Computed values

Crystal, System, Theory, Remark, ²⁷Al isotropic hyperfine coupling constant [MHz], ²⁷Al dipolar hyperfine coupling b (A∥ = a_iso + 2b) [MHz]
wurtzite aluminum nitride, "Hf_{Al}-S_{N} pair, charge 0, spin 1, about C3v symmetry, nucleus: Al with 3 N at 1.85 to 1.87 Å and 1 S at 2.19 Å, 3.76 Å from the atom with the most spin, mean of 3 alike", PBEsol on HSE06 geometries, the isotropic part lacks core polarization, 24.7, 1.89
alpha-aluminum oxide, "Ca_{Al}-N_{O} pair, charge +1, spin 1/2, about C1 symmetry, nucleus: Al with 6 O at 1.80 to 2.03 Å, 3.47 Å from the atom with the most spin", hybrid DFT (HSE06), this charge is never the stable one; the isotropic part lacks core polarization, -5.07, 1.20